crystal; space group; case; theory; remark; result
(100) BeCd3Te4 surface; I-42m; 6.3 Å thick film; HSEsol; -; calculated direct band gap 1.172 eV
RuAu2O5; I4mm; -; rev-vdW-DF2; -; calculated band gap Eg 0.00 eV
ilmenite-type zinc metastannate; R-3; -; GGA-PBEsol; -; formation energy per atom -1.61 eV/atom
GaAl3Sb2As2; Amm2; -; LC-ωPBE; -; "polycrystalline shear wave velocity 3.144 km s⁻¹; Debye temperature derived from elastic moduli 356.4 K"
Ag14GaGe; Amm2; neutral N interstitial, 32-atom cell; r²SCAN; -; DOS within ~0.4 eV of EF 0.261 states/eV per atom
SrCu2O2; Fddd; Se substituting for Cu, 1 in 12; GGA-PBEsol; -; "total magnetic moment per cell 0.911 μ_B; largest on-site spin moment 0.150 μ_B"
Al3AsSb2; P63mc; neutral Al-on-As antisite, 48-atom supercell; DD-RSH-CAM; doubtful; total magnetic moment per cell 2 μ_B
(100) SrAu5Zn surface; I-4m2; 10.7 Å thick film; GGA-PBEsol; -; calculated band gap Eg 0.00 eV